Simulation summary

tetragonal V₃Cr₅ in #123; WC; computed band gap: 0.00 eV
ZrWSn2S8 in C2/m; r2SCAN+D3(BJ)-ATM; computed band gap: 0.00 eV
hexagonal BBr₃ in #176, at 2 GPa; HSE06+D3; computed band gap: 4.71 eV
SrLa2Te2F4 in I4/mmm; HSE06; computed band gap: 1.36 eV
rhombohedral Mg₂Pb₃S₃Se₂ in #166; HISS; computed band gap: 1.21 eV
orthorhombic In₄N₂PAs in #25; HSE06; computed band gap: 0.00 eV
InGa4AsBi4 in R3m; HSE06; computed band gap: 0.00 eV
tetragonal InAl₂As₃ in #119; GLLB-SC; computed band gap: 1.99 eV
tetragonal Sc₄CNO₂ in #139; optB88-vdW; computed band gap: 0.00 eV
monoclinic Rb₂HfBr₄I₂ in #12, -2.4% uniaxial strain along [010]; LDA; computed band gap: 2.71 eV
monoclinic Cs₂Ge₂BrCl₅ in #8; LDA; computed band gap: 2.54 eV
tetragonal BeAg₂PbSe₄ in #82, on the lattice of BeAg2GeSe4; HSE06; computed band gap: 0.91 eV
CsKPdI4 in Pmmm; WC; computed band gap: 1.07 eV
Sb2Se2Te in R3m, +1% uniaxial strain along [0001]; r2SCAN0 (remark: doubtful: the step to a band edge, which was taken from another method's bands, may not hold here); computed band gap: 0.94 eV
trigonal BaMgCu₂P₂ in #164, +0.5% biaxial strain in the (11-20) plane; PBEsol; computed band gap: 0.00 eV
rhombohedral BaIr₂Pd in #160; HISS; computed band gap: 0.00 eV
AgScSe2 in I-42d; HISS; computed band gap: 2.97 eV
orthorhombic BaSr₃H₄N₄ in #44; TASK; computed band gap: 3.01 eV
rhombohedral Au₈SeF₆ in #148, on the lattice of Au8SF6; LDA; computed band gap: 0.00 eV
orthorhombic Sr₂MgGa₇ in #21; r2SCAN; computed band gap: 0.00 eV
monoclinic HfZr₂N in #5, -0.5% uniaxial strain along [100]; HSE06; computed band gap: 0.00 eV
orthorhombic Ge in #65; r2SCAN; computed band gap: 0.00 eV
rhombohedral RbCrS₂ in #160; HSE06; computed band gap: 2.49 eV
MnRh2Ga in Fm-3m; r2SCAN+rVV10; computed band gap: 0.00 eV